First-principles data

r2SCAN+rVV10 gives MgP₈Te [P2₁/m] an enthalpy of formation of -0.17 eV/atom.